Simulation summary

* bare TiN(100), reaction RuO4 → RuO3* + O* at a full inhibitor layer of ethanethiol (bound by EtSH → C2H5S* + ½ H2; 5.0 per nm²), less one molecule per cell,, 1.78 nm² cell, gas at 10 Pa: transition-state theory on r2SCAN+rVV10 (remark: not checked against measurements; its electronic state is in doubt; other bonds change too; the inhibitors move aside, over an unknown barrier; the product can fall back, so it assumes a further step that takes 1 s; with estimated vibrations) log10 of net reaction events per site per second at 150 °C, disregarding competing reactions -10.2, log10 of net reaction events per site per second at 250 °C, disregarding competing reactions -8.1, log10 of net reaction events per site per second at 350 °C, disregarding competing reactions -6.6
* Al-doped wurtzite Ga0.75Sc0.25N with Al on 33.3% of cation sites, stress-free, one quasi-random Ga20Al16Sc12N48 cell: DFT (PBEsol) (remark: not checked against measurements) longitudinal wave velocity along the c axis at constant electric displacement 7.82 km/s
* amorphous oxide of In and Zn in the atomic ratio 5:1, In atom (bonded to 6 O; 3.93 Å from the defect) at interstitial H (charge +1; as a hydroxyl; nearest metals In at 2.6 Å, In at 2.7 Å, In at 2.7 Å, In at 2.8 Å and In at 3.0 Å): DFT (r2SCAN) (remark: not checked against measurements; a learned potential made the glass; without the cell's charged background, about 0.2 eV higher per unit of positive charge; with the core hole its sign may differ) initial-state indium 1s core-electron binding energy minus its mean value in the film without defects 0.10 eV, initial-state In 1s core-level binding energy shift relative to the same atom in the defect-free structure 0.06 eV
* amorphous oxide of Ga and Zn in the atomic ratio 2:1, O atom (bonded to 2 Ga and 1 Zn; 2.46 Å from the defect) at an O vacancy (charge +2; the missing O was bonded to 3 Ga; nearest metals Ga at 2.4 Å, Ga at 2.5 Å, Ga at 2.6 Å, Ga at 2.8 Å and Zn at 3.0 Å): LAK on r2SCAN geometries (remark: such values missed their lab check; a learned potential made the glass; includes a lasting rearrangement of the glass) ¹⁷O QCC (C_Q) 4.51 MHz
* non-crystalline In–Ga–Zn oxide with [In]:[Ga]:[Zn] = 4:1:1, In atom (with a share of the trapped electrons; neighbours O at 2.13, 2.18, 2.25 and 2.30 Å; nearest metal In at 2.84 Å; 4.41 Å from the defect) at interstitial H (charge -1; as a hydroxyl; nearest metals In at 2.4 Å, In at 2.5 Å, In at 2.8 Å, In at 2.9 Å and In at 2.9 Å): HSE06 ΔSCF on r2SCAN geometries (remark: not checked against measurements; a learned potential made the glass; it may ionize in a larger cell; metals trap two of the electrons, and in HSE06 such forms are almost never as stable as charge +1; includes a lasting rearrangement of the glass; without the cell's charged background, about 0.2 eV higher per unit of positive charge) In 3d core-level shift (CLS) from the mean In binding energy in the pristine film -0.31 eV
* model native oxide of Mo: a-MoO3, 4.1 OH nm⁻², tetraisopropoxohafnium adsorbed, 1.46 nm² cell: transition-state theory on r2SCAN+rVV10 (remark: not checked against measurements; includes a rearrangement of the surface; one patch of a glass that a learned potential made) Arrhenius desorption activation energy of the intact molecule at 250 °C 1.89 eV, log10 of the pre-exponential factor for molecular desorption in s⁻¹ at 250 °C 21.7, log10 of the rate coefficient for molecular desorption in s⁻¹ at 150 °C -0.7, log10 of the rate coefficient for molecular desorption in s⁻¹ at 250 °C 3.6, log10 of the rate coefficient for molecular desorption in s⁻¹ at 350 °C 6.5, log10 of the rate coefficient for molecular desorption in s⁻¹ at 450 °C 8.5
* amorphous oxide of In and Ga in the atomic ratio 3:1, O atom (bonded to 1 In and 2 Ga; 3.10 Å from the defect) at interstitial H (charge +1; as a hydroxyl; nearest metals In at 2.8 Å, Ga at 2.9 Å, In at 2.9 Å, In at 3.1 Å and In at 3.1 Å): HSE06 on r2SCAN geometries (remark: such values missed their lab check; a learned potential made the glass; includes a lasting rearrangement of the glass) ¹⁷O QCC (C_Q) 5.63 MHz
* O vacancy near the interface of SiO2 on both polar faces of 4H-SiC, 5.2 Å into the amorphous SiO2 from interface 1, the Si face, (0001), of 4H-SiC against SiO2, total charge 0, reaction: Si-Si + H2 → Si-H + H-Si: r2SCAN+rVV10 + transition-state theory with a kT/h prefactor (remark: one path at one site in one model; not checked against measurements) log10 of the forward rate constant (s⁻¹) from the ZPE-corrected barrier at 125 °C -13.1, log10 of the forward rate constant (s⁻¹) from the ZPE-corrected barrier at 400 °C -2.2, log10 k_r (s⁻¹, ZPE-corrected, T = 125 °C) -27.0, log10 k_r (s⁻¹, ZPE-corrected, T = 400 °C) -10.4
* free-standing wz-GaN(11-20) (bulk space group P6_3mc, thickness of 16 cation layers), bare: one-shot HSE06 on r2SCAN+rVV10 orbitals and geometries (remark: not checked against measurements; the k-mesh can miss a band edge) EA (bulk band edge, mean of both faces) 3.49 eV
* magnesium and tantalum co-doped AlN, hexagonal BN-like polymorph with planarity enforced, 25% and 12.5% of cation sites respectively, clamped to the wurtzite phase's (0001) plane at +2% biaxial strain, one quasi-random Al30Mg12Ta6N48 cell: DFT (LDA) (remark: not checked against measurements) energy relative to the wurtzite film 68.7 meV per formula unit
* gaseous SiMe3(NHMe), name: trimethyl(methylamino)silane: binary-encounter-Bethe (BEB) theory on Hartree-Fock orbitals with an ωB97M-V threshold (remark: not checked against measurements) maximum total EI cross section 17.1 Å², electron impact energy at maximum σ_ion 73 eV
* isolated system of one neutral sulfur atom and one neutral yttrium atom, lowest electronic state found, classical scattering by the repulsive part of the potential, by centre-of-mass energy: scalar-relativistic Hartree-Fock (remark: not checked against measurements) momentum-transport cross section for collisions at 100 eV 4.13 Å², momentum-transport cross section for collisions at 300 eV 2.43 Å², momentum-transport cross section for collisions at 1000 eV 1.16 Å², momentum-transport cross section for collisions at 3000 eV 0.551 Å²
* decomposition of surface-bound CH3C(O)O to surface-bound CH3CO and oxygen adatom on Ir(211): harmonic transition-state theory on RPBE//rev-vdW-DF2 log₁₀ of the forward rate constant k_f (s⁻¹) at 200 °C -4.4, log₁₀ of the forward rate constant k_f (s⁻¹) at 300 °C -1.6, log₁₀ of the forward rate constant k_f (s⁻¹) at 400 °C 0.4, log10(k_rev/s⁻¹) at 300 °C, per site at unit coverages -1.6
* alpha-Ga2O3, B_O defect: G0W0 from r2SCAN + r2SCAN relaxation energies (remark: the host's gap may be too narrow; not converged with the cell's size; not checked against measurements) (−/2−) thermodynamic transition level above the valence band edge 4.68 eV
* α-Al2O3, C_O–H_i pair, charge -1, C1 symmetry, local vibrational mode: the highest of 4, mainly a stretch of C-H: DFT (r2SCAN) ω_harm 3206 cm⁻¹, harmonic vibrational frequency of the deuterated defect (H → D) 2344 cm⁻¹, ω_harm (¹²C → ¹³C at the defect's C) 3197 cm⁻¹
* gas-phase dissociative ionization e⁻ + TiCpBr → TiCp + Br⁺ + 2 e⁻: r2SCAN-D4//ωB97X-D3(BJ) (remark: not checked against measurements; a ground state's spin is unsure) thermochemical threshold at 0 K 16.73 eV
* gaseous V(g) atom, lowest spin-unrestricted state found: scalar-relativistic CCSD(T) net number of unpaired spins 3
* one Au atom on free-standing single-layer h-BN with a one-ring hole of six atoms, mono-H-terminated at its 6 rim atoms: rev-vdW-DF2 on r2SCAN+rVV10 geometries (remark: the same calculation in r2SCAN+rVV10 missed its lab check) E_ads at the most favorable site, referenced to the isolated atom, positive for binding 0.47 eV, transition-state energy for penetration relative to the free atom 0.20 eV, energy change from an adatom on the pristine sheet to the most stable site -0.10 eV, transition-state energy for passing through the sheet, relative to an adatom on the pristine sheet 0.56 eV
* non-crystalline In–Ga–Zn oxide with [In]:[Ga]:[Zn] = 1:3:6, Zn atom (bonded to 4 O; 3.69 Å from the defect) at an O vacancy holding one H (charge -1; as H on metal; the missing O was bonded to 1 In, 2 Ga and 1 Zn; nearest metals Ga at 1.7 Å, Ga at 1.7 Å, Zn at 1.9 Å, In at 2.6 Å and Ga at 3.2 Å): HSE06 on r2SCAN geometries (remark: such values missed their lab check; a learned potential made the glass; metals trap two of the electrons, and in HSE06 such forms are almost never as stable as charge +1) C_Q (e²qQ/h) of ⁶⁷Zn 20.8 MHz
* isolated system of one neutral boron atom and one neutral gold atom, lowest electronic state found, relative to the separate atoms: scalar-relativistic Hartree-Fock (remark: not checked against measurements) pair interaction energy at an interatomic distance of 1.1 Å 26.32 eV, pair interaction energy at an interatomic distance of 1.2 Å 15.57 eV, pair interaction energy at an interatomic distance of 1.3 Å 8.920 eV, pair interaction energy at an interatomic distance of 1.4 Å 4.765 eV, pair interaction energy at an interatomic distance of 1.5 Å 2.175 eV, pair interaction energy at an interatomic distance of 1.6 Å 0.581 eV
* isolated system of one neutral sodium atom and one neutral germanium atom, lowest electronic state found: scalar-relativistic r2SCAN HOMO level at 1 Å separation -3.84 eV, HOMO level at 1.1 Å separation -3.72 eV, HOMO level at 1.2 Å separation -3.61 eV, HOMO level at 1.3 Å separation -3.90 eV, HOMO level at 1.4 Å separation -3.89 eV, HOMO level at 1.5 Å separation -3.90 eV
* the aqueous cleavage of the Si-N bond of Si(NH2)2(OH)-NHSiH3 (a cluster model of silicon nitride) by water (helped by acetic acid), 3 further explicit waters, etchant at 1 mol/L, an alternative to the lowest path found, associative path: LC-ωPBE-D3(BJ)/SMD//B3LYP-D4 (remark: this method missed its lab check; ωB97M-V's Si-N barriers are far below those from measured etch rates) Gibbs free energy barrier at 25 °C (largest rise from the reactants or any preceding minimum) 59.8 kJ mol⁻¹
* P in place of one Rh atom 0.8 Å below the Si-terminated MnP-type RhSi(011) surface, axes b < a < c, P relaxes off the site: BEEF-vdW on rescaled rev-vdW-DF2 geometries (remark: the same calculation in rev-vdW-DF2 missed its lab check on pure metals; metastable, as the impurity lies lower away from the site) substitution energy E_sub with PH3 gas minus 3/2 H2 as the P reservoir and solid Rh as the Rh reservoir 1.69 eV
* low-density a-InGaZnO4 model with ρ = 5.24 g·cm⁻³, O atom (bonded to 1 Ga and 3 Zn; 3.07 Å from the defect) at an O vacancy holding one H (charge +1; as H on metal; the missing O was bonded to 1 Ga and 2 Zn; nearest metals Ga at 1.6 Å, Zn at 2.0 Å, Zn at 2.1 Å, Zn at 3.4 Å and Ga at 3.6 Å): LAK on r2SCAN geometries (remark: such values missed their lab check; a learned potential made the glass) ¹⁷O QCC (C_Q) -1.56 MHz
* HfNi2Si2 [I4/mmm], r2SCAN structure: DFT (PBEsol) a-axis ρ₀λ figure of merit in the constant-mean-free-path approximation 11.7 ×10⁻¹⁶ Ω m², resistivity–mean free path product for transport along c, constant-λ approximation 7.19 ×10⁻¹⁶ Ω m², ρ_0λ from the directionally averaged conductivity in the constant-mean-free-path approximation 9.68 ×10⁻¹⁶ Ω m²
* the gas-phase reaction [Ti(OH)4]2 → 2 Ti(OH)4: a collision-limit estimate on PBE0-D3(BJ) (remark: not checked against measurements; at the collision or kT/h limit) log10 of the upper limit to the high-pressure-limit rate constant (s⁻¹) at 400 °C 13.1
* Cu3Al [Pmmn], Cu_Al–V_Al defect complex, with the a axis shorter than b: DFT (r2SCAN) (remark: not checked against measurements; its lowest form is Cu vacancy plus 2 × Cu on Al's site) migration volume for diffusion along [100] 2.5 Å3, Vineyard attempt frequency along a 5.6 THz, magnitude of the unstable-mode frequency at the saddle point along the a direction 2.5 THz
* H loss from H2O* to give OH* and H* on the N-terminated (10-11) facet of epsilon-TaN: harmonic transition-state theory on optB88-vdW//rev-vdW-DF2 (remark: the same calculation in rev-vdW-DF2 missed its lab check on barriers) log₁₀ of the forward rate constant k_f (s⁻¹) at 200 °C 11.6, log₁₀ of the forward rate constant k_f (s⁻¹) at 300 °C 11.7, log₁₀ of the forward rate constant k_f (s⁻¹) at 400 °C 11.8, log10(k_rev/s⁻¹) at 300 °C, per site at unit coverages -4.5, log10 of the fraction of gas-phase collisions with the surface that lead to reaction at 300 °C 0.0
* dissociative electron attachment to gas-phase TaCl2Br yielding Cl⁻ and TaClBr: CCSD(T)//ωB97X-D3(BJ) (remark: not checked against measurements; a ground state's spin is unsure) thermochemical threshold at 0 K 1.14 eV
* Sn_i in amorphous Si3N4, charge 0, mean over cells' lowest sites: DD-PBE0 on r2SCAN geometries (remark: not checked against measurements; a learned potential made the glass; the guest binds to a flaw of the glass in some cells) solution energy relative to an isolated Sn atom -1.07 eV
* the aqueous cleavage of the Si-O bond of Si(OSiH3)3-OH (a cluster model of SiO2) by HF with acetic acid, 3 further explicit waters, etchant at 1 mol/L, its parts already together, associative path: ωB97M-V/C-PCM//B3LYP-D4 (remark: this method missed its lab check; the change with temperature is unreliable) log10 of the Eyring rate constant per bond (s⁻¹) at 80 °C and 1 M preassociated etchant 1.7
* dissociation of MoO(HCl)NCl2* into MoONCl2* and HCl* on Mo/N-terminated β-Mo2N(001): rev-vdW-DF2 (remark: this method puts whole depositions too far uphill) reaction energy relative to isolated adsorbed species, without coadsorbate interactions -0.28 eV